First-principles data

At the HSE06 on r2SCAN+rVV10 geometries level, polar orthorhombic (Pca21) Hf0.5Zr0.5O2 with Ge on 9.38% of the cation sites (stress-free, one quasi-random Zr15Hf14Ge3O64 cell, uniform polarization reversal with oxygen crossing the cation planes, through Pbcm) shows a calculated electronic band gap (at the transition state) of 5.07 eV.

At the transition-state theory on optB88-vdW//r2SCAN+rVV10 (no better than guessing on published processes) level, the initial uptake of HfCl4 after the inhibitor thiophene (100 Pa; a full layer wherever it stays) on bare Ru(0001) as against amorphous HfO2 with 6.7 × 10¹⁴ OH/cm² (precursor partial pressure 10 Pa) (remark: r2SCAN+rVV10 missed its lab check on sticking probabilities; first steps on ideal surfaces, not a film's selectivity; one patch of a glass that a learned potential made; the limits are for a further step that takes 1 s or no time; this approach missed its lab check on selectivity; uptake on HfO2 may be too high; uptake on Ru(0001) is rough) shows a log10 uptake-rate ratio, Ru(0001) over HfO2, at 150 °C (lower bound) of -8.7, a log10 uptake-rate ratio, Ru(0001) over HfO2, at 250 °C (lower bound) of -10.3, a log10 uptake-rate ratio, Ru(0001) over HfO2, at 350 °C (lower bound) of -11.3, an upper bound of log_10(r_Ru(0001)/r_HfO2), r = uptake rate, at 150 °C of 0.0, an upper bound of log_10(r_Ru(0001)/r_HfO2), r = uptake rate, at 250 °C of -0.1 and an upper bound of log_10(r_Ru(0001)/r_HfO2), r = uptake rate, at 350 °C of -0.3.

According to HSE06 ΔSCF on r2SCAN geometries, an In atom (neighbours O at 2.06, 2.06, 2.15, 2.20 and 2.26 Å; nearest metal Ga at 3.17 Å; 2.33 Å from the defect) at an O vacancy (charge +2; the missing O was bonded to 3 In; nearest metals In at 1.9 Å, In at 2.3 Å, In at 2.3 Å, Ga at 3.0 Å and Ga at 3.5 Å) in a-InGaZnO4 (cooling rate 3 K/ps) (remark: not checked against measurements; a learned potential made the glass; without the cell's charged background, about 0.2 eV higher per unit of positive charge) has an In 3d BE shift vs. mean In BE of the defect-free film of 0.13 eV.

At the transition-state theory on HSE06-D3(BJ)//r2SCAN+rVV10 level, the reaction N-H* + SiHCl3 → N-SiHCl2* + HCl on NH2/NH-terminated amorphous Si3N4 (4.3 NH2/nm², 4.3 NH/nm²) (A = 1.16 nm², P = 10 Pa) (remark: r2SCAN+rVV10 missed its lab check on sticking probabilities; its edge-sharing tetrahedra may be unusually reactive; one patch of a glass that a learned potential made; the adsorbed by-product has given its proton to another atom; the slab has a lower form) shows a log10 of the reverse rate constant in s⁻¹ at 250 °C of 7.4.